Computed values

## α-MoO3 [Pnma], Pd substituting for Mo, 25% Pd
LDA results
computed gap between filled and empty levels: 0.000 eV

## Mg2V2O7 [C2/m, #12], neutral oxygen vacancy (Vac_O) (2-fold site), 33-atom simulation cell
LDA results
computed gap between filled and empty levels: 0.295 eV